{"formula": "tetragonal MgTiZn", "sg": "P4/nmm, #129", "case": "on the lattice of MgHfZn", "xc": "PBEsol+DMFT", "largest lasting moment of a d shell in the paramagnet [μB]": 0.276, "largest instantaneous moment of a d shell [μB]": 1.740, "mass enhancement of the quasiparticles": 1.237}
{"formula": "trigonal Hf2NbC3", "sg": "P-3m1, #164", "case": "-0.8% uniaxial strain along [0001]", "xc": "PBEsol+DMFT", "largest lasting moment of a d shell in the paramagnet [μB]": 0.073, "largest instantaneous moment of a d shell [μB]": 1.646, "mass enhancement of the quasiparticles": 1.032}
{"formula": "orthorhombic YPtNi", "sg": "Imma, #74", "xc": "PBEsol+DMFT", "largest lasting moment of a d shell in the paramagnet [μB]": 0.068, "largest instantaneous moment of a d shell [μB]": 1.028, "mass enhancement of the quasiparticles": 1.220}
{"formula": "Nb3W3Ge2Si", "sg": "P-62m", "xc": "PBEsol+DMFT", "largest lasting moment of a d shell in the paramagnet [μB]": 0.061, "largest instantaneous moment of a d shell [μB]": 1.702, "mass enhancement of the quasiparticles": 1.035}
{"formula": "NiTe2", "sg": "Pa-3", "xc": "PBEsol+DMFT", "largest lasting moment of a d shell in the paramagnet [μB]": 0.113, "largest instantaneous moment of a d shell [μB]": 1.007, "mass enhancement of the quasiparticles": 1.242}
{"formula": "cubic TaNiCo4", "sg": "F-43m, #216", "xc": "PBEsol+DMFT", "largest lasting moment of a d shell in the paramagnet [μB]": 0.485, "largest instantaneous moment of a d shell [μB]": 1.507, "mass enhancement of the quasiparticles": 1.829}
{"formula": "CoRu7", "sg": "Fm-3m", "xc": "PBEsol+DMFT", "largest lasting moment of a d shell in the paramagnet [μB]": 0.245, "largest instantaneous moment of a d shell [μB]": 1.586, "mass enhancement of the quasiparticles": 1.264}
{"formula": "tetragonal MgRu2Al3", "sg": "P4/mmm, #123", "xc": "PBEsol+DMFT", "largest lasting moment of a d shell in the paramagnet [μB]": 0.000, "largest instantaneous moment of a d shell [μB]": 1.364, "mass enhancement of the quasiparticles": 1.079}
{"formula": "rhombohedral InGa3TiSb5", "sg": "R3m, #160", "case": "on the lattice of InGa3AlSb5", "xc": "PBEsol+DMFT", "largest lasting moment of a d shell in the paramagnet [μB]": 0.902, "largest instantaneous moment of a d shell [μB]": 1.741, "mass enhancement of the quasiparticles": 1.705}
{"formula": "trigonal Mo4W5", "sg": "P-3m1, #164", "xc": "PBEsol+DMFT", "largest lasting moment of a d shell in the paramagnet [μB]": 0.060, "largest instantaneous moment of a d shell [μB]": 1.719, "mass enhancement of the quasiparticles": 1.041}
{"formula": "monoclinic Sr2MnZnO2S2", "sg": "Cm, #8", "xc": "PBEsol+DMFT", "largest lasting moment of a d shell in the paramagnet [μB]": 4.767, "largest instantaneous moment of a d shell [μB]": 4.792}
{"formula": "cubic ReFe2In", "sg": "Fm-3m, #225", "case": "on the lattice of MnFe2In", "xc": "PBEsol+DMFT", "largest lasting moment of a d shell in the paramagnet [μB]": 1.103, "largest instantaneous moment of a d shell [μB]": 1.974, "mass enhancement of the quasiparticles": 2.846}